DFT results

According to transition-state theory on r²SCAN+rVV10, MoO2Cl2 adsorbed on a full inhibitor layer of ethanol (bound by EtOH + OH* → C2H5O* + H2O; 3.4 per nm²) on amorphous SiO2 surface bearing 4.1 OH groups per nm² (1.45 nm² of surface per supercell) (remark: not checked against measurements; one patch of a glass that a learned potential made; the slab has a lower form; with estimated vibrations) has a log10 of the rate constant of molecular desorption in s⁻¹ (250 °C) of 12.3. According to r²SCAN (VASP), In_Si at the ESF on the (111) plane in silicon [Fd-3m, #227] (defect charge 0, associated charge carrier included, high-doping limit) has a relaxation volume (far from the fault) of 11.4 Å³. According to PBEsol on r²SCAN geometries, Mn solute atom at an B lattice site, coherent TB on (111), in boron nitride [F-43m, #216] (rotational twin, charge state -1) (remark: not checked against measurements) has a segregation energy (on the site nearest the fault plane, negative if bound, from the side of the polar fault on which the guest's energy is lower) of -0.075 eV and a segregation energy (on the lowest site near the fault, negative if bound, from the side of the polar fault on which the guest's energy is lower) of -0.087 eV. At the r²SCAN+rVV10 level, H2O2 adsorbed on OH-terminated amorphous Al2O3 (7.2 OH nm⁻²) (molecularly adsorbed at 0.90 per nm²) (remark: one small patch, and a learned potential made the glass; the surface is metastable, as it has a lower form) shows a net Bader charge on the adsorbate of -0.08 e and a vacuum level shift on adsorption of -0.13 eV. At the optB88-vdW//r²SCAN+rVV10 level, the reaction Hf(NMe2)4 → Hf(NMe2)3* + NMe2* (Hf(NMe2)4 = tetrakis(dimethylamido)hafnium) at a full inhibitor layer of aniline (bound by aniline + OH* → C6H6N* + H2O; 4.2 per nm²), less one molecule per cell, on Cu2O(100) with 5.6 bridging OH per nm² (a model of copper's native oxide) (1.43 nm² cell) (remark: not checked against measurements; a product has no bond to the surface, and might desorb; a surface atom is drawn up, over an unknown barrier) shows a reaction energy (from the separated reactants to the adsorbed products) of -0.62 eV. At the HSE06 (partly with r²SCAN force constants) + T-matrix and Boltzmann transport level, Ga-site C (CGa) in zincblende gallium antimonide (defect charge +1, carrier-phonon scattering not included) (remark: the same calculation in r2SCAN missed its lab check on dopants that give free carriers; the defect's scattering is probably a little low) shows a threshold defect concentration (lowering the lattice thermal conductivity at 300 K by 10%) of 2e+19 cm⁻³ and a threshold defect concentration (lowering the lattice thermal conductivity at 300 K by 50%) of 3.3e+20 cm⁻³. At the RPBE level, the Zr vacancy on Al/Zr-terminated CrB-type ZrAl(001) (ideal cut) (remark: the same calculation in r2SCAN missed its lab check on pure metals' adatoms; its lowest form is Al vacancy plus Al on Zr's site; uses lower magnetic states in which it wasn't relaxed; this ideal face wouldn't be stable in equilibrium) shows a migration barrier (along [100]) of 1.87 eV, an activation energy of diffusion, formation plus migration (along [100], stoichiometric crystal at 300 °C) of 2.57 eV and a migration barrier counted from the lowest metastable state on its path (along [100]) of 1.43 eV. According to optB88-vdW//rev-vdW-DF2, cyclo[C(CHCH3)CHCHCHCH](ads) on NiAl(110), Al/Ni-terminated (remark: the same calculation in rev-vdW-DF2 missed its lab check) has an adsorption energy (negative if bound) of -1.26 eV and a formation energy (against CH4(g) and H2(g)) of 6.96 eV. At the RPBE-D3//r²SCAN+rVV10 level, RuCpEt(CO)2 adsorbed on hydroxylated monoclinic HfO2(-111), with 2.3 terminal OH and 2.3 bridging OH per nm² (molecularly adsorbed at 0.76 per nm²) (remark: not checked against measurements) shows an adsorption energy (negative if bound) of -0.94 eV. At the rev-vdW-DF2 level, the reaction cyclo[CH2CHCHCHCHCH]* → C6H6* + H* on Ru/Si-terminated CsCl-type RuSi(110) shows a C-H distance in the transition state (breaking bond) of 1.46 Å, a magnitude of the transition state's imaginary frequency (rigid slab) of 1041 cm-1, a net Bader charge on the adsorbate in the transition state of -0.23 e and a zero-point correction to the forward barrier of -0.19 eV. According to DFT (r2SCAN), an O atom (bonded to 4 Zn; 3.52 Å from the defect) at interstitial H (charge +1; as a hydroxyl; nearest metals Zn at 2.3 Å, Ga at 2.4 Å, Zn at 2.8 Å, In at 3.0 Å and Ga at 3.1 Å) in InGaZnO4 (amorphous) (remark: such values missed their lab check; a learned potential made the glass; the structure isn't a minimum in HSE06; includes a lasting rearrangement of the glass) has a quadrupole coupling C_Q of ¹⁷O of 3.07 MHz and a field-gradient asymmetry η of 0.42. According to optB88-vdW//rev-vdW-DF2, the reaction of adsorbed NH3 with adsorbed O to give adsorbed NH2 and adsorbed OH on Ni-terminated δ-Ni2Si(100), indexed with b < a < c (remark: not checked against measurements) has a reaction energy (each species adsorbed separately) of 0.08 eV.